DFT results

DFT-r2SCAN predicts that As at the Σ17 (530)/[001] STGB of body-centered cubic Mo (energetically preferred site, 0.87 nm² of boundary area per solute atom) has a solute-to-nearest-Mo distance for the As solute of 2.45 Å, a Bader partial charge of the As impurity atom of -0.90 e and a Voronoi cell volume of the As solute of 15.9 Å3.
DFT-r2SCAN predicts that an O atom (bonded to 2 In and 2 Zn; 3.79 Å from the defect) at an O vacancy (charge 0; the missing O was bonded to 2 In, 1 Ga and 1 Zn; nearest metals Ga at 1.5 Å, In at 2.1 Å, In at 2.6 Å, Zn at 2.9 Å and Zn at 3.0 Å) in amorphous indium gallium zinc oxide with an atomic ratio of In:Ga:Zn = 3:2:1 (remark: not checked against measurements; a learned potential made the glass; with the core hole its sign may differ) has an initial-state O 1s core-level binding energy shift relative to the O average in the defect-free film of -0.33 eV and an initial-state chemical shift of the O 1s XPS binding energy from the same atom's defect-free value of -0.01 eV.
rev-vdW-DF2//r²SCAN+rVV10 predicts that the reaction O-Mn(iPr-amd)* + HCOOH → O-Mn(O2CH)* + HiPr-amd (co-reactant's ligand exchange; following O-H* + Mn(iPr-amd)2 → O-Mn(iPr-amd)* + HiPr-amd; the grafted Mn is bonded to one O and one OH of the surface; iPr-amd = N,N'-diisopropylacetamidinato) on low-cristobalite SiO$_2$(101) with 4.9 single silanol groups per square nanometre (periodic surface cell, 1.63 nm²) (remark: r2SCAN+rVV10 missed its lab check on barriers; no saddle was found; the barrier from the intact adsorbed state is unknown) has an overall kinetic barrier for reaction and desorption (largest cumulative climb between any state and a later one) of 1.57 eV.
DFT-HSE06 gives Ge on Si's site next to interstitial N in diamond cubic Si (space group Fd-3m) (net spin 1 μB at charge 0 and 0 μB at charge -1, in a metastable form at charge 0) (remark: such barriers missed their lab check, and real ones can be far lower) a nonradiative electron capture barrier in the Marcus approximation, charge state 0 before capture of 0.70 eV.
DFT-r2SCAN gives the recoil ejection of HfCl2 from the surface of rearranged form of bare monoclinic HfO2(001), then modified (O replaced by 2 Cl: 2.8 per nm²) (kick along the outward normal to the group HfCl2 as a whole with ligands that it shared with its neighbours, which has 3 Hf-O and 2 Cl-Hf bonds to the surface and whose Hf lies 2.27 Å below the highest atom, 1.06 nm² cell at 0 K) a mean d_Hf-O to the surface prior to the kick of 2.00 Å, a mean d_Cl-Hf to the surface prior to the kick of 3.00 Å, an average intra-group Hf-Cl bond length before the kick of 2.46 Å, a net Bader charge on the group before the kick of 1.16 e, a Bader charge on the kicked Hf atom before the kick of 2.50 e and a pre-recoil average Bader net charge of the hafnium atoms bonded to it of 2.58 e.
r²SCAN-D4/SMD//B3LYP-D4 gives the aqueous oxidation of the Si-Ge bond of Si(GeH3)(OH)2-GeH3 (a cluster model of SiGe) by H2O2 (2 further explicit waters, etchant at 1 mol/L, an alternative to the lowest path found, one-step oxidation) (remark: this method missed its lab check; ωB97M-V's barriers for Ge and SiGe are far above those from measured etch rates) a ΔG‡(25 °C, largest rise from reactants or any earlier minimum) of 46.7 kJ mol⁻¹.
HISS predicts that regular As-As bond + N, near the Al$_2$O$_3$/In$_{0.5}$Ga$_{0.5}$As(001) interface, As-terminated (interface 1 (Al$_2$O$_3$ on the upper As-terminated In$_{0.5}$Ga$_{0.5}$As(001) face), 1.2 Å into the In$_{0.5}$Ga$_{0.5}$As) (remark: one site in one model; includes a wider rearrangement of the stack; the same calculation in HSE06 missed its lab check) has a defect transition level (+1/-1) above E$_V$ of In$_{0.5}$Ga$_{0.5}$As of 0.33 eV.
DFT-HSE06 gives the $\mathrm{Ta_{Zr}}$-$\mathrm{Si_{Zr}}$ associate in monoclinic ZrO$_2$ (charge 0, spin 1/2, about C1 symmetry, nucleus: O with 1 Si at 1.67 Å and 2 Zr at 2.12 to 2.20 Å, 1.67 Å from the atom with the most spin) (remark: this charge is never the stable one) a smallest-magnitude principal value of the ¹⁷O hyperfine tensor of -38.3 MHz, a ¹⁷O HFC principal value A$_{ii}$ (second largest in magnitude) of -39.2 MHz, a principal component of A(¹⁷O) with the largest absolute value of -66.3 MHz and a core-polarisation term of the isotropic ¹⁷O HFCC of 6.60 MHz.
DFT-r2SCAN predicts that a Si dangling bond (backed by two Si and one Ge, a centre of the Pb family) with Al in place of the Si near the interface of SiO$_2$ on Si$_{0.75}$Ge$_{0.25}$(001) coherently strained to Si (distance from interface 1 into the Si$_{0.75}$Ge$_{0.25}$: 0.9 Å) (remark: one site in one model; not checked against measurements) has a passivation reaction energy (negative if exothermic) exchanging atoms with fcc Al and Si (Fermi level at mid-gap of Si0.75Ge0.25) of 0.03 eV.
LAK on r²SCAN geometries gives a Zn atom (bonded to 4 O; 2.49 Å from the defect) at interstitial H (charge +1; as a hydroxyl; nearest metals Zn at 2.5 Å, Ga at 2.5 Å, Zn at 2.5 Å, In at 2.7 Å and In at 2.7 Å) in amorphous indium gallium zinc oxide with an atomic ratio of In:Ga:Zn = 2:1:2 (remark: such values missed their lab check; a learned potential made the glass; includes a lasting rearrangement of the glass) a ⁶⁷Zn NQCC (C_Q) of 24.2 MHz.
TASK gives O_i point defect near the interface of a-Al$_2$O$_3$ on a-InGaZn$_4$O$_7$ (on the a-Al$_2$O$_3$ side, 0.1 Å from interface 1, bonds: 2 O at charge +2, 2 Al and 3 Zn at charge -2) (remark: one site in one model; the defect moves or rebonds away from this site; not converged with the cell's size; its depth differs with its charge; the same calculation in HSE06 missed its lab check) an effective correlation energy U_eff at charge state 0 of -0.03 eV.
r²SCAN+rVV10//rev-vdW-DF2 predicts that the reaction Cu(P(CH3)3)(acac)* → Cu(CH3C(O)CHC(CH2)O)(P(CH3)3)* + H* on Al-terminated θ-CuAl2(001) precovered with 16.4 H per nm² (1.83 nm² cell, acac: acetylacetonate) (remark: the same calculation in rev-vdW-DF2 missed its lab check on clean surfaces' barriers; the surface itself rearranges; a bond is so stretched that an adsorbate may be little more than its pieces; the layer rearranges into a higher form than its reference, and a lower one may exist; an adsorbed state may be short-lived; it may split as it lands; may include a further rebuilding of the surface; a lower path, on which other bonds change too, may exist) has an activation energy (E$_a$) relative to the adsorbed reactant state of 2.06 eV.